DFT-r2SCAN gives Ra2PoO4 (I4/mmm) a density of 8.75 g/cm³, an energy above competing phases of -7 meV/atom and a cohesive energy of 4.46 eV/atom.
DFT-r2SCAN predicts that Li7NiSn3 (R3m) has a density of 4.24 g/cm³, an energy above competing phases of 37 meV/atom, a cohesive energy of 2.67 eV/atom and a states at Fermi level of 0.30 per eV per atom.
r²SCAN+rVV10 gives Rh2SnTe (Pmn21) a density of 10.10 g/cm³, an energy above competing phases of 26 meV/atom, a cohesive energy of 4.86 eV/atom and a states at Fermi level of 0.41 per eV per atom.
DFT-r2SCAN gives Hf3TaC4 (C2/m) a density of 13.13 g/cm³, an energy above competing phases of -3 meV/atom, a cohesive energy of 8.21 eV/atom and a states at Fermi level of 0.18 per eV per atom.
DFT-r2SCAN gives TaMo2Sb (P4/nmm) a density of 10.77 g/cm³, an energy above competing phases of 74 meV/atom, a cohesive energy of 5.48 eV/atom and a states at Fermi level of 0.73 per eV per atom.
DFT-r2SCAN gives TaRe4C3 (P-6m2) a density of 17.39 g/cm³, an energy above competing phases of 101 meV/atom, a cohesive energy of 7.76 eV/atom and a states at Fermi level of 0.29 per eV per atom.
DFT-r2SCAN gives PbLaMgTaO6 (R3) a density of 8.34 g/cm³, an energy above competing phases of 17 meV/atom and a cohesive energy of 6.29 eV/atom.
DFT-r2SCAN predicts that CuNiTe (P4/nmm) has a density of 8.67 g/cm³, an energy above competing phases of 79 meV/atom, a cohesive energy of 3.66 eV/atom and a states at Fermi level of 0.47 per eV per atom.